Simulation summary

optB86b-vdW gives a bilayer of MoSiGeN4 (N-Si-N-Mo-N-Ge-N from the bottom) on WSi2N4 sliding from AbBcBbA BcCaCcB to AbBcBbA CaAbAaC stacking (sites lettered from the bottom, anions in capitals, strained to a common lattice) (remark: not checked against measurements) a lattice constant of 2.930 Å, a change in the electrostatic potential step (vacuum above minus below) of -303.8 mV, a switchable 2D polarization (half the magnitude of the change in the vertical dipole per area) of 1.345 pC/m and a peak interlayer shear stress (out of AbBcBbA BcCaCcB stacking) of 499 MPa.

optB86b-vdW gives a ZrSe₂-supported SnSSe layer (Se-Sn-S bottom to top) under the AbC AbC → AbC BcA sliding transition (bottom-up stacking notation, uppercase anions, strained into a commensurate 1×1 cell) (remark: not checked against measurements) a lattice constant of 3.757 Å, a change in the electrostatic potential step (vacuum above minus below) of -82.3 mV and a switchable 2D polarization (half the magnitude of the change in the vertical dipole per area) of 0.364 pC/m.

rev-vdW-DF2 gives a ZrSe₂-supported ZrSSe layer (S-Zr-Se bottom to top) under the AbC AbC → AbC BcA sliding transition (bottom-up stacking notation, uppercase anions, strained into a commensurate 1×1 cell) (remark: not checked against measurements) a lattice constant of 3.740 Å, a change in the electrostatic potential step (vacuum above minus below) of -72.0 mV and a switchable 2D polarization (half the magnitude of the change in the vertical dipole per area) of 0.319 pC/m.

rev-vdW-DF2 gives a bilayer of GaSe-type GaInS2 (S-Ga-In-S from the bottom) on SnSe2 sliding from AbC AbbA to AbC BccB stacking (sites lettered from the bottom, anions in capitals, strained to a common lattice) (remark: not checked against measurements) a lattice constant of 3.783 Å, a change in the electrostatic potential step (vacuum above minus below) of 10.6 mV and a switchable 2D polarization (half the magnitude of the change in the vertical dipole per area) of 0.047 pC/m.

r2SCAN+rVV10 gives a single CuInP₂S₆-type layer of CuInP₂Se₆ (εxx = εyy = -1%, relaxed from a polar configuration, dipole along +z) (remark: not checked against measurements) a lattice constant of 6.351 Å, a thickness between its outer atomic planes of 3.52 Å, an out-of-plane 2D polarization (positive upward) of 3.33 pC/m, an electrostatic potential step (vacuum above minus below) of 0.376 V and a mean in-plane 2D stress (positive if tensile) of -0.95 N/m.

r2SCAN+rVV10 gives a WSi₂N₄ homobilayer, layers parallel, sliding from AbBcBbA BcCaCcB into AbBcBbA CaAbAaC stacking (under +2% biaxial strain, stacking listed bottom to top, anions in uppercase) (remark: not checked against measurements) a lattice constant (fixed at the lone layer's with this strain) of 2.953 Å, a change in the electrostatic potential step (vacuum above minus below) of -330.5 mV, a switchable 2D polarization (half the magnitude of the change in the vertical dipole per area) of 1.463 pC/m, an interlayer binding energy of 27.23 meV/Å², a sliding barrier of 14.85 meV per unit cell and a sliding barrier per area of 1.966 meV/Å².

optB86b-vdW predicts that a 6-layer stack of BN in Ab Bc Ca Ab Ca Ab stacking (sites lettered from the bottom, anions in capitals) (remark: not checked against measurements) has a lattice constant (fixed at the lone layer's) of 2.510 Å, an electrostatic potential step (vacuum above minus below) of 431.3 mV and an out-of-plane 2D polarization (positive upward) of 3.819 pC/m.

LDA predicts that a bilayer of WSiGeN4 (N-Si-N-W-N-Ge-N from the bottom) sliding from AbBcBbA BaAcAaB to AbBcBbA CbBaBbC stacking (bottom-up stacking notation, uppercase anions) (remark: not checked against measurements) has a lattice constant (fixed at the lone layer's) of 2.932 Å, a change in the electrostatic potential step (vacuum above minus below) of 114.9 mV, a switchable 2D polarization (half the magnitude of the change in the vertical dipole per area) of 0.509 pC/m, a sliding barrier (out of AbBcBbA BaAcAaB stacking) of 45.36 meV per unit cell, a sliding barrier per area (out of AbBcBbA BaAcAaB stacking) of 6.091 meV/Å² and a sliding barrier (out of AbBcBbA CbBaBbC stacking) of 0.32 meV per unit cell.

LDA gives a bilayer of HfSSe (Se-Hf-S from the bottom) on HfSSe (S-Hf-Se from the bottom) sliding from AbC AcB to AbC BaC stacking (sites lettered from the bottom, anions in capitals) (remark: not checked against measurements) a lattice constant (fixed at the lone layer's) of 3.618 Å, a change in the electrostatic potential step (vacuum above minus below) of -233.0 mV, a switchable 2D polarization (half the magnitude of the change in the vertical dipole per area) of 1.031 pC/m, a sliding barrier of 13.54 meV per unit cell, a sliding barrier per area of 1.194 meV/Å² and a peak interlayer shear stress of 291 MPa.

r2SCAN+rVV10 predicts that a bilayer of GaSe-type GaInS2 (S-Ga-In-S from the bottom) on ZrS2 sliding from AbC AbbA to AbC BccB stacking (sites lettered from the bottom, anions in capitals, strained to a common lattice) (remark: not checked against measurements) has a lattice constant of 3.693 Å, a biaxial strain of the ZrS2 layer of 0.45 %, a biaxial strain of the GaSe-type GaInS2 (S-Ga-In-S from the bottom) layer of -0.44 %, a magnitude of the electrostatic potential step across a lone GaSe-type GaInS2 layer on this lattice of 0.424 V, a change in the electrostatic potential step (vacuum above minus below) of -2.7 mV and a switchable 2D polarization (half the magnitude of the change in the vertical dipole per area) of 0.012 pC/m.

r2SCAN+rVV10 gives a WSSe/WSSe bilayer whose lower layer has its S side up and upper layer its S side down (Se-W-S then S-W-Se from the bottom), sliding from AbA BcB to AbA CaC (vertical pressure Pz = 8 GPa, site labels in bottom-up order, uppercase anions) (remark: not checked against measurements) a lattice constant (fixed at the lone layer's) of 3.237 Å, a magnitude of the electrostatic potential step across a lone WSSe layer on this lattice of 0.716 V, a change in the electrostatic potential step (vacuum above minus below) of 313.8 mV, a switchable 2D polarization (half the magnitude of the change in the vertical dipole per area) of 1.389 pC/m, a sliding barrier of 57.10 meV per unit cell and a sliding barrier per area of 6.294 meV/Å².

LDA predicts that a bilayer of GaSe-type Ga2SSe (Se-Ga-Ga-S from the bottom) on SnS2 sliding from AbC AccA to AbC BaaB stacking (sites lettered from the bottom, anions in capitals, strained to a common lattice) (remark: not checked against measurements) has a lattice constant of 3.620 Å, a change in the electrostatic potential step (vacuum above minus below) of -103.7 mV, a switchable 2D polarization (half the magnitude of the change in the vertical dipole per area) of 0.459 pC/m, a sliding barrier (out of AbC AccA stacking) of 22.38 meV per unit cell, a sliding barrier per area (out of AbC AccA stacking) of 1.973 meV/Å² and a sliding barrier (out of AbC BaaB stacking) of 9.77 meV per unit cell.

r2SCAN+rVV10 gives 6-layer WS₂ in AbA BcB AbA CaC BcB CaC stacking (bottom-up stacking notation, uppercase anions) a lattice constant (fixed at the lone layer's) of 3.173 Å, an electrostatic potential step (vacuum above minus below) of 57.7 mV and an out-of-plane 2D polarization (positive upward) of 0.511 pC/m.

r2SCAN+rVV10 predicts that a single CuInP₂S₆-type layer of AgSbP₂S₆ (structure relaxed starting from a polar configuration) (remark: it has no polar well) has a lattice constant of 6.310 Å.

rev-vdW-DF2 gives α-In₂Se₃-structured Ga₂Te₃ bilayer, face to face through the fourfold sides, AcBbA BcCaB → AcBbA CaAbC sliding (bottom-up stacking notation, uppercase anions) (remark: not checked against measurements; a layer's own planes slip at some shifts, so it may keep its form only by symmetry) a lattice constant (fixed at the lone layer's) of 4.119 Å.

LDA gives a bilayer of α-In2Se3-type Al2Te3 (fourfold side up) on α-In2Se3-type Al2Te3 (fourfold side down) sliding from AbBcA BcAaB to AbBcA CaBbC stacking (bottom-up stacking notation, uppercase anions) (remark: not checked against measurements) a lattice constant (fixed at the lone layer's) of 4.035 Å and a peak interlayer shear stress (out of AbBcA BcAaB stacking) of 430 MPa.

r²SCAN predicts that a CuInP2S6-type monolayer of AgSbP2Se6 (relaxed from a polar start, dipole pointing down) (remark: not checked against measurements; it has no polar well) has a lattice constant of 6.658 Å, a thickness between its outer atomic planes of 3.55 Å and an electrostatic potential step (vacuum above minus below) of 0.001 V.

r2SCAN+rVV10 predicts that a bilayer of GaSe-type GaInSe2 (Se-Ga-In-Se from the bottom) on GaSe-type GaInSe2 (Se-In-Ga-Se from the bottom) sliding from AbbA BccB to AbbA CaaC stacking (bottom-up stacking notation, uppercase anions) (remark: not checked against measurements) has a lattice constant (fixed at the lone layer's) of 3.873 Å, a magnitude of the electrostatic potential step across a lone GaSe-type GaInSe2 layer on this lattice of 0.255 V, a change in the electrostatic potential step (vacuum above minus below) of 32.0 mV, a switchable 2D polarization (half the magnitude of the change in the vertical dipole per area) of 0.142 pC/m, an interlayer binding energy of 14.71 meV/Å² and a sliding barrier of 17.23 meV per unit cell.

LDA gives bilayer GaSe (parallel, AbbA BccB → AbbA CaaC sliding) (under +2% biaxial strain, stacking listed bottom to top, anions in uppercase) (remark: not checked against measurements) a lattice constant (fixed at the lone layer's with this strain) of 3.781 Å, a change in the electrostatic potential step (vacuum above minus below) of 55.6 mV, a switchable 2D polarization (half the magnitude of the change in the vertical dipole per area) of 0.246 pC/m, a sliding barrier of 17.16 meV per unit cell, a sliding barrier per area of 1.386 meV/Å² and a peak interlayer shear stress of 324 MPa.